DFT results

DFT (r2SCAN) predicts that a palladium-for-ruthenium substitution (13-fold site) in tetragonal Ti2Ta2NbRu5 (P4/mmm, no. 123) (1 in every 20 substituted) (remark: doubtful: the result may have an error that comes from the set-up or the analysis) has an average of the 13 shortest interatomic distances from the doping site of 2.944 Å.
PET-OMat-S+D3(BJ) (machine-learned potential) predicts that Hf2SnS6 (P-31m) (remark: without LO-TO splitting) has a top zone-centre optical mode of 334 1/cm.